* *C$_{2}$H$_{4}$ → *CH$_{2}$CH + *H over Ir(100): harmonic transition-state theory on optB88-vdW//rev-vdW-DF2 (remark: the same calculation in rev-vdW-DF2 missed its lab check on barriers) log10 of the forward rate constant in s⁻¹ (200 °C) 9.4, log10 of the forward rate constant in s⁻¹ (300 °C) 10.0, log10 of the forward rate constant in s⁻¹ (400 °C) 10.3, log10 of the backward rate constant in s⁻¹ (300 °C, per site at unit coverages) 6.4, log10 of the reaction probability per collision from the gas (300 °C) 0.0
* interstitial H near the interface of amorphous Al2O3 on ZnO(11-20), 0.8 Å into ZnO from interface 1, charge +1 configuration bonded to 1 O, charge -1 configuration bonded to 2 Zn: DFT-r2SCAN (remark: one site in one model; a metastable level in HSE06; the same calculation in HSE06 missed its lab check) transition level above valence band of ZnO (0/-1) 0.46 eV
* the reaction SiH2I2* → SiH2I* + I* on Si-terminated Mo3Si(110) precovered with 8.9 Si per nm², 1.35 nm² cell: RPBE//rev-vdW-DF2 (remark: DFT didn't follow the whole path; the reactant is unbound in this method, so this means little) activation barrier from the adsorbed reactant 0.61 eV
* bare zinc-blende ZnS(110), surface Zn atom (bonded to 3 S, and to O of the adsorbate; 0.3 Å below the adsorbate-free surface's top heavy atom) beside intact adsorbed acetic acid, adsorbate coverage of 0.82 per nm²: HSE06 ΔSCF on r2SCAN+rVV10 geometries (remark: its lab check passed, but had no case like this; its calibration, in a metal, may not carry over) core-level Zn 2p3/2 binding energy (from the vacuum level of the adsorbate-free surface, calibrated to one measured line) 1027.16 eV
* HfZrO$_{4}$ (HZO) (Cmmm), Pt substitutional on Hf: DD-RSH-CAM distance from the Pt atom to its nearest neighbour, O (charge -2) 2.19 Å, displacement of the Pt atom from the lattice site (charge -2) 0.00 Å, distance from the Pt atom to its nearest neighbour, O (charge -4) 1.96 Å, displacement of the Pt atom from the lattice site (charge -4) 1.32 Å
* hydrogenated amorphous Si network (H$_{12}$Si$_{108}$) in which 10% of the atoms are H, reaction Si-Si + H2S → Si-SH + H-Si of one molecule with one Si-Si bond, local geometry of one bond chosen for a low-lying saddle point: length 2.39 Å, target Si attached to 4 Si, departing Si attached to 4 Si at 94°, 120° and 124° relative to the bond: PBE0-D3(BJ) on r2SCAN+rVV10 geometries (remark: barely checked against measurements; a learned potential made the glass; other bonds change too; some cells of the glass have a lower form; probably about 0.2 eV too low, to judge by coupled cluster on molecules) transition-state energy (relative to the free gas and the empty glass) 0.66 eV
* hydroxylated monoclinic ZrO$_{2}$(001) (bridging OH density 7.5 nm⁻²), loss peak (mostly the O-H stretch of OH bonded to two Zr) in the infrared difference spectrum (after less before, reacting groups only, field normal to the surface, 20 cm-1 line width) of the step O-H* + SiMe3(NMe2) → O-SiMe3* + HNMe2, 1.1 nm² supercell: r2SCAN+rVV10 (remark: not checked against measurements; the product may have lower forms) infrared intensity lost (per cell, as that of one line of the same height) 11 km/mol
* the reaction SiCl4* → SiCl3* + Cl* on Co/Si-terminated CoSi(100) precovered with 0.6 iPr-dad per nm², 1.56 nm² cell, iPr-dad: 1,4-diisopropyl-1,4-diazabutadiene: optB88-vdW//rev-vdW-DF2 (remark: the same calculation in rev-vdW-DF2 missed its lab check on clean surfaces' barriers; DFT didn't follow the whole path; the clean surface's cell may differ in width) energy of the transition state less that on the clean surface, both relative to the gas -0.36 eV
* a-SiO$_{2}$ (4.1 F/nm²), etch step (*O)2SiF2 + CF4(g) → (*O)SiF3 + *OCF3 (CF4 breaking the Si-O back bond; once the site has reacted with 1 HF), Si site, starting coordination 2 F (1.56, 1.57 Å) + 2 O (1.60, 1.60 Å), rupture of the 1.60 Å bond, lateral cell area 1.45 nm²: RPBE//r2SCAN+rVV10 (remark: not checked against measurements; one patch of a glass that a learned potential made; one site of one small amorphous model; the surface is metastable, as it has a lower form) adsorption energy before reaction (negative if bound) 0.22 eV, reaction energy (from the separated reactants to the product) 0.50 eV, reaction energy (from the separated reactants to the product, at the best site found) 0.29 eV
* Mg/Nb-substituted CaTiO$_{3}$ in the perovskite structure (1 Ti-site Mg and 2 Ti-site Nb per 8 f.u.), lowest-energy configuration found, zero stress, space group P1, pseudocubic axes with a ≤ b ≤ c: DFT-PBEsol (remark: the same calculation in PBEsol on the r2SCAN+rVV10 structure missed its lab check) optical permittivity along a 5.63, optical permittivity along b 5.66, optical permittivity along c 5.55
* oxygen-assisted abstraction Ru(CH$_{2}$CHCHCH$_{2}$)(CO)$_{3}$* + O* → Ru(CH$_{2}$CHCHCH)(CO)$_{3}$* + OH* on Ru(0001) precovered with 10.1 O per nm², 1.59 nm² surface supercell: rev-vdW-DF2 (remark: this method missed its lab check on clean surfaces' barriers; the clean surface's cell may differ in width; it binds differently on the clean surface) energy of the transition state less that on the clean surface, both relative to the gas 2.63 eV
* the reaction H2* + F* → HF* + H* on Ru/Si-terminated CsCl-type RuSi(110) precovered with 15.4 F per nm², 0.97 nm² cell: harmonic transition-state theory on rev-vdW-DF2 (remark: this method missed its lab check on clean surfaces' barriers; the surface itself rearranges; the layer rearranges into a lower form than its reference; an adsorbed state may be short-lived; the layer has a lower arrangement that the search missed; the search may have missed a lower arrangement of the layer; may include a further rebuilding of the surface; the layer is metastable) log10 of the forward rate constant in s⁻¹ (200 °C, per site at unit coverages) 9.9, log10 of the forward rate constant in s⁻¹ (300 °C, per site at unit coverages) 10.4, log10 of the forward rate constant in s⁻¹ (400 °C, per site at unit coverages) 10.8, log10 of the backward rate constant in s⁻¹ (300 °C, per site at unit coverages) 2.7